Simulation summary

According to LC-ωPBE, tetragonal Al₂SbBi in P4̄m2 has a calculated E_g (direct) of 5.433 eV. At the HSE06+D3 level, hexachlorobenzene (C₆Cl₆) (+0.5% biaxial strain in the (100) plane) shows a calculated E_g (direct) of 4.642 eV, a strain energy of -0.021 meV/atom and a mean in-plane stress (negative in compression) of 0.063 GPa. According to HSE06, LuAlH6 in R-3m (at 6 GPa) has a calculated E_g (direct) of 3.836 eV and a hole effective mass (harmonic mean over directions) of 0.427 m_0. According to HSE06+D3(BJ), C4H11NO2Te in Pmn21 has a calculated E_g (direct) of 4.053 eV. According to revM11, rhombohedral ordered Mg₀.₅Zn₀.₅S₀.₇₅Te₀.₂₅ in R3m (on the lattice of Mg2Cd2S3Te) has a calculated E_g (direct) of 6.254 eV. According to MS0, hexagonal silver aluminate in P6₃/mmc (-1.2% biaxial strain in the (11-20) plane) has a calculated E_g (direct) of 2.802 eV. At the r²SCAN level, rhombohedral HfSiC₂ in R3m (+1.5% uniaxial strain along [0001]) shows a calculated E_g (direct) of 1.206 eV. In the lab, MgTiO3 (R-3) shows a band gap of 3.7 eV (298 K). According to HSE06, lithium niobate-type magnesium titanate has a calculated E_g (direct) of 5.387 eV and a hole effective mass (harmonic mean over directions) of 1.912 m_0. According to HSE06+D3, monoclinic C₁₆H₁₁BrO in P2₁/c (at 1.5 GPa) has a calculated E_g (direct) of 2.608 eV and a hole effective mass (harmonic mean over directions) of 3.090 m_0. According to HSE06, rhombohedral Be₂Cd₃Se₄Te in R3m (+3% uniaxial strain along [0001], other dimensions held) has a calculated E_g (direct) of 0.666 eV, a strain energy of 8.225 meV/atom and a longitudinal stress in uniaxial tension (+) or compression (−) of 3.417 GPa. At the HSE06+D3(BJ) level, C5H5Cl3Ti in P21/m (at 0.5 GPa) shows a calculated E_g (direct) of 3.801 eV. At the evGW0@r2SCAN level, hexagonal MoW₂Se₆ in P6̄m2 (-0.75% biaxial strain in the (0001) plane) shows a calculated E_g (direct) of 2.135 eV. According to HSE03, cubic TaRb₃S₄ in I4̄3m (on the lattice of Rb3TaSe4) has a calculated E_g (direct) of 3.352 eV. At the PBEsol+D3 level, monoclinic P₄Se₂S₃ in C2/c (on the lattice of As4Se2S3) shows a calculated E_g (direct) of 0.720 eV. According to HSE06, monoclinic Al₄PbBaO₈ in Pm has a calculated E_g (direct) of 5.832 eV. At the HISS+SOC level, C12H8AgN5O3 in C2 (at 4.5 GPa) shows a calculated E_g (direct) of 3.386 eV.